Task: estimate the r2SCAN+rVV10 result for an O atom (bonded to H and C, and to Mo of the surface) of intact adsorbed BuOH on bare Mo(110) (coverage 0.89 per nm²).
Answer: bond length O-H 0.97 Å, bond length O-C 1.45 Å, bond length O-Mo (to the surface) 2.23 Å and height above the adsorbate-free surface's top heavy atom 2.3 Å

Task: estimate the rev-vdW-DF2//r2SCAN+rVV10 result for the etch step (*N)2(*NH)Si(OH) + HF(g) → (*N)2SiF(OH)···*NH2 (HF adding across the Si-N back bond (to *NH)) on β-Si3N4(0001) slab capped with 6.0 OH/nm² and 6.0 NH/nm² (1.50 nm² supercell) (remark: r2SCAN+rVV10 missed its lab check on barriers; the surface is metastable, as it has a lower form).
Answer: activation barrier (from the adsorbed state) 1.06 eV, transition-state energy (relative to the separated reactants) 0.53 eV and reverse barrier (from an intermediate) 0.20 eV

Task: estimate the HSE06 ΔSCF on r2SCAN+rVV10 geometries result for an O atom (in C5H10O2; bonded to C, and to Si of the surface) of reacted tBuCOOH (turned into C6H13O2 (with CH3 from the slab, on Si)) on amorphous SiO2 surface with Si-CH3 species at an areal density of 4.1 nm⁻² (adsorbed at a surface density of 0.69 × 10¹⁴ per cm²) (remark: its lab check passed, but had no case like this; one small patch, and a learned potential made the glass; other products may be lower).
Answer: core-level O 1s binding energy (from the vacuum level of the adsorbate-free surface, calibrated to one measured line) 536.76 eV and core-level O 1s binding-energy shift (relative to the substrate's own line) -0.52 eV

Q: What does DD-PBE0 on HSE06 geometries give for a lanthanum atom occupying a hafnium lattice site in m-HfO2 (charge +1, spin 1, about C1 symmetry, nucleus: Hf with 7 O at 2.04 to 2.18 Å, 2.04 Å from the atom with the most spin) (remark: a lower, rearranged state exists)?
A: The net spin on the atom (in its Voronoi cell) is -0.023 electrons.

Q: What does DFT (LDA) give for monoclinic (P21/c) Hf0.5Zr0.5O2 with La on 6.25% and Ge on 3.12% of cation sites and compensating vacancies on 1.56% of O sites (fully relaxed, single Zr15Hf14La2GeO63 SQS)?
A: The mean static permittivity (at fixed strain) is 19.3, the lowest principal static permittivity (at fixed strain) is 16.2, the middle principal static permittivity (at fixed strain) is 20.2 and the highest principal static permittivity (at fixed strain) is 21.6.

Q: What does DFT-r2SCAN give for an O atom (bonded to 2 In and 2 Zn; 1.53 Å from the defect) at an O vacancy (charge +2; the missing O was bonded to 1 In and 3 Zn; nearest metals In at 2.0 Å, Zn at 2.0 Å, Zn at 2.3 Å, Zn at 3.1 Å and Zn at 3.2 Å) in low-density amorphous InGaZnO4 (4.75 g/cm³) (remark: not checked against measurements; a learned potential made the glass; without the cell's charged background, about 0.2 eV higher per unit of positive charge; with the core hole its sign may differ)?
A: The initial-state O 1s binding-energy shift (relative to its element's mean in the defect-free film) is 0.27 eV and the initial-state O 1s binding-energy shift (relative to the same atom without the defect) is 0.49 eV.

Task: estimate the RPBE//rev-vdW-DF2 result for CH3CHOH(a) → CH2CHOH(a) + H(a) on the Rh(111) facet.
Answer: activation barrier from the adsorbed reactant 0.73 eV

Q: What does r2SCAN + Boltzmann transport with a constant mean free path give for PtAg3 (Pm-3m) (r2SCAN structure) (remark: this method missed its lab check; the bands' parts of the mean Hall coefficient nearly cancel, so unequal scattering could change even its sign)?
A: The ordinary weak-field Hall coefficient at 295 K (negative if electron-like) is -0.625 ×10⁻¹⁰ m³/C.

Q: What does r2SCAN+rVV10//rev-vdW-DF2 give for the SiF(CH3)3* fragmentation step giving SiF(CH3)2* + CH3* on an Ru(0001) slab (remark: the same calculation in rev-vdW-DF2 missed its lab check)?
A: The activation barrier from the adsorbed reactant is 0.63 eV and the energy of the transition state relative to the gas-phase reactant is -0.03 eV.

Q: What does LAK ΔSCF on r2SCAN geometries give for an O atom (of a hydroxyl; neighbours Zn at 2.04 Å (which has 4 O), Zn at 2.06 Å (3 O), Zn at 2.10 Å (5 O); H at 0.970 Å; 0.97 Å from the defect) at interstitial H (charge -1; as a hydroxyl; nearest metals Zn at 2.5 Å, Zn at 2.5 Å, Zn at 2.6 Å, Zn at 2.6 Å and In at 2.7 Å) in amorphous In-Zn-O with In:Zn = 1:2 (remark: a learned potential made the glass; it may ionize in a larger cell; metals trap two of the electrons, and in HSE06 such forms are almost never as stable as charge +1; without the cell's charged background, about 0.2 eV higher per unit of positive charge)?
A: The core-level O 1s binding-energy shift (relative to its element's mean in the defect-free film) is 1.53 eV.

Task: estimate the ωB97X-D3(BJ) result for gaseous Ga(OH)2⁺ (singlet, cation of: dihydroxogallium).
Answer: zero-point energy 0.713 eV, lowest harmonic wavenumber 142 cm-1 and highest harmonic wavenumber 3823 cm-1

Q: What does DFT-HSE06 give for an iron atom occupying a silicon lattice site in sinoite (Si2N2O) (charge -2, spin 2, about C1 symmetry, nucleus: Si with 3 N at 1.64 to 1.75 Å and 1 O at 1.65 Å, 2.97 Å from the atom with the most spin) (remark: the isotropic part lacks core polarization)?
A: The principal ²⁹Si hyperfine value (smallest in size) is -0.39 MHz, the principal ²⁹Si hyperfine value (middle in size) is -0.61 MHz and the principal ²⁹Si hyperfine value (largest in size) is -1.93 MHz.

Q: What does transition-state theory on rev-vdW-DF2//r2SCAN+rVV10 give for the reaction O-[C4H12NSi]* + MoO2Cl2 → O-MoOCl2(O[C4H12NSi])* at a full inhibitor layer of bis(dimethylamino)dimethylsilane (bound by SiMe2(NMe2)2 + H* → SiC4H12N* + C2H7N; 2.3 per nm²) on hydroxylated monoclinic ZrO2(-111) with 4.5 bridging OH nm⁻² (A = 1.33 nm², P = 10 Pa) (remark: not checked against measurements; from a constrained structure, not a true saddle; the reference layer relaxed to a lower form; the top may be a constrained point on the way into the layer; with estimated vibrations)?
A: The log10 of the rate constant of the reaction from the adsorbed state in s⁻¹ (400 °C) is -3.0.

Task: estimate the transition-state theory on r2SCAN+rVV10 result for the reaction Hf(NMe2)4 → C8H23HfN4* + H* (by C-H scission; Hf(NMe2)4 = tetrakis(dimethylamido)hafnium) at a full inhibitor layer of iodoethane (bound by EtI → C2H5* + I*; 2.7 per nm²), less one molecule per cell, on clean Cu(111) (A = 1.48 nm², P = 10 Pa) (remark: not checked against measurements; an unconfirmed saddle; with estimated vibrations).
Answer: Arrhenius activation energy of the reaction from the adsorbed state (250 °C) 0.67 eV, log10 of the prefactor of the reaction from the adsorbed state in s⁻¹ (250 °C) 9.9, log10 of the rate constant of the reaction from the adsorbed state in s⁻¹ (250 °C) 3.4, log10 of the reverse rate constant in s⁻¹ (250 °C) 11.1 and log10 of the reaction probability per collision (250 °C) -6.2

Task: estimate the ωB97M-V//ωB97X-D3(BJ) result for gaseous OsBr2 (name: osmium dibromide).
Answer: Os 5d share of the orbital emptied by vertical ionization 54 %, Os 6s share of the orbital emptied by vertical ionization 43 % and root-mean-square radius of the orbital emptied by vertical ionization 1.4 Å

Task: estimate the rev-vdW-DF2 result for the reaction Si2H6* → 2 SiH3* on Si-terminated TiSi(210) (axes b < c < a).
Answer: Si-Si distance in the transition state (breaking bond) 3.39 Å, magnitude of the transition state's imaginary frequency (rigid slab) 113 cm-1, net Bader charge on the adsorbate in the transition state -0.62 e and zero-point correction to the forward barrier -0.02 eV

Task: estimate the rev-vdW-DF2 result for the reaction Si2H6* → 2 SiH3* on Si-terminated NiSi2(111) precovered with 3.3 acac per nm² (1.54 nm² cell, acac: acetylacetonate).
Answer: Si-Si distance in the transition state (breaking bond) 2.69 Å, magnitude of the transition state's imaginary frequency (rigid slab) 195 cm-1, net Bader charge on the adsorbate in the transition state -0.46 e and zero-point correction to the forward barrier -0.04 eV

Task: estimate the scalar-relativistic r2SCAN result for a single gas-phase pair of neutral Ga and Xe atoms (lowest unrestricted SCF solution located).
Answer: expectation value of S² (0.3 Å apart) 0.75, expectation value of S² (0.35 Å apart) 0.75, expectation value of S² (0.4 Å apart) 0.75, expectation value of S² (0.45 Å apart) 8.75, expectation value of S² (0.5 Å apart) 3.75 and expectation value of S² (0.6 Å apart) 3.75

Q: What does RPBE//r2SCAN+rVV10 give for the reaction H(g) + Br* → HBr(g) (abstraction by a radical) at a surface Si atom on Si(111):Br (surface cell area 1.15 nm²) (remark: not checked against measurements)?
A: The adsorption energy before reaction (negative if bound) is -0.34 eV, the reaction energy (from the separated reactants to the separated products) is -1.00 eV, the reaction energy (from the separated reactants to the adsorbed products, before desorption) is -0.82 eV and the desorption energy of the gaseous product is -0.17 eV.

Task: estimate the ωB97M-V without VV10//ωB97X-D3(BJ) result for gaseous MoO2(NMe2)2 (name: bis(dimethylamido)dioxomolybdenum).
Answer: dipole moment 4.61 D

Q: What does binary-encounter-Bethe (BEB) theory on Hartree-Fock orbitals with an ωB97M-V threshold give for gaseous Hacac (name: acetylacetone (enol))?
A: The peak total electron-impact ionization cross section is 13.7 Å².